First-principles data

Compound, System, Method, Remark, Result
gaseous RuClBr⁻, "quartet, anion of: bromochlororuthenium", ωB97X-D3(BJ), -, harmonic frequency 1 of 4 (lowest to highest) 67 cm⁻¹; harmonic frequency 2 of 4 (lowest to highest) 68 cm⁻¹; harmonic frequency 3 of 4 (lowest to highest) 216 cm⁻¹; harmonic frequency 4 of 4 (lowest to highest) 328 cm⁻¹
gas-phase dissociative ionization e⁻ + Ta(O)H(OiPr)2 → TaH(OiPr)2 + O⁺ + 2 e⁻, -, r2SCAN-D4//ωB97X-D3(BJ), not checked against measurements; a ground state's spin is unsure, thermodynamic threshold energy at 0 K 22.22 eV
"amorphous multicomponent oxide with In, Ga and Zn cations in a mole ratio of 5:1:6", "Zn atom (bonded to 4 O at 1.89 to 1.99 Å) (the lower in coupling of 2 such), sample 3, generated by quenching, no defect introduced", r²SCAN, such values missed their lab check; a learned potential made the glass, ⁶⁷Zn quadrupolar coupling constant C_Q -18.3 MHz; ηQ 0.78
NH3 adsorbate on Rh(111) precovered with ethylcyclopentadienyl at an areal density of 1.9 nm⁻², 1.57 nm² of surface per periodic cell, rev-vdW-DF2, -, net Bader charge of the adsorbate 0.15 e; adsorption-induced work function shift Δφ -0.26 eV; highest adsorbate normal-mode frequency (harmonic approximation) 3444 cm⁻¹
dissociative attachment process e + WSF → S⁻ + WF in the gas phase, -, B2GP-PLYP-D3(BJ)//ωB97X-D3(BJ), not checked against measurements, thermodynamic threshold energy at 0 K 3.83 eV
monoclinic (P21/c) ZrO2 with Ba on 3.12% of the cation sites and compensating vacancies on 1.56% of the O sites, "clamped to the polar phase's (001) plane at -3% biaxial strain, in its own lowest orientation, one quasi-random Zr31BaO63 cell", PBEsol, not checked against measurements, "energy difference from the polar Pca2_1 film, E − E_film(Pca2_1) -26.5 meV per formula unit"
the reaction cyclo[C(CCH3)CHCH(O)CHCH]* + O* → cyclo[C(CCH2)CHCH(O)CHCH]* + OH* on Ru(10-11), -, RPBE//rev-vdW-DF2, -, barrier height from the separately adsorbed reactants 1.51 eV
gas-phase dissociative ionization e⁻ + AlCpH → AlCp⁺ + H + 2 e⁻, -, ωB97M-V//ωB97X-D3(BJ), not checked against measurements, thermodynamic threshold energy at 0 K 8.73 eV